Calculated properties

| Formula | Space group | System | Method | Result |
|---|---|---|---|---|
| Ga1 N1 | P6_3mc | Cd substituting for Ga at an a-type threading edge dislocation (TED), Burgers vector 1/3⟨11-20⟩, line along [0001], glide plane (1-100), core structure: 5/7 ring, one defect per 10.4 Å of line | DFT (r2SCAN) | distance from Cd to its nearest atom (in the bulk, charge -1) 2.18 Å; Löwdin charge of Cd (in the bulk, charge -1) 1.54 e |
| Si | Fd-3m | substitutional Cd on the Si site at the interstitial-type Frank partial dislocation, Burgers vector 1/3⟨111⟩, line along ⟨110⟩, fault plane (111), core structure: 5/7 ring, with every atom fourfold, one defect per 15.4 Å of line | DFT (r2SCAN) | distance from Cd to its nearest atom (at the core, charge 0) 2.51 Å; Löwdin charge of Cd (at the core, charge 0) 1.18 e; distance of its best site from the core's centre (charge 0) 2.4 Å; excess Voronoi volume of its best site in the clean core (charge 0) 5.0 % |